Within DFT-r2SCAN, Pt9In2Ga [P4/mmm] (remark: metallic, and in good metals electrons carry most of the heat) is found to have a bulk over shear modulus of 3.22, a longitudinal sound speed of 4.20 km/s, a transverse sound speed of 1.97 km/s, a mean sound speed of 2.22 km/s, a Debye temperature of 263 K and a minimum lattice thermal conductivity of 0.72 W/(m K).

Within DFT-r2SCAN, Y2Ag2Au [I4/mmm] is found to have a bulk modulus of 88 GPa.

CaTiF5 [C2/c] was studied in r²SCAN+U, where its electron effective mass equals 7.70 m_e.

Ti4Ta2In3N3 [C2/c] was studied in DFT-r2SCAN, where its formation energy equals -1.00 eV/atom.

La3Mg3IrPt2 [P-62m] was studied in DFT-r2SCAN, where its absorption of a small sphere in water (400 to 700 nm) equals 21 μm²/μm³ and its absorption of a small sphere in water (700 to 1350 nm) equals 5.7 μm²/μm³.

KEuO2 [P63/mmc] was studied in DFT-r2SCAN, where its quadrupole coupling size (O) equals 0.931 MHz and its highest NQR line (O) equals 0.279 MHz.

Within r²SCAN+U, Ag3FeCl2F6 [C2/m] is found to have a states at the Fermi level of 0.20 per eV per atom.

Within DFT-r2SCAN, TaZn [Cmme] is found to have a states at Fermi level with spin-orbit coupling of 0.37 per eV per atom and a cohesive energy with spin-orbit coupling of 4.52 eV/atom.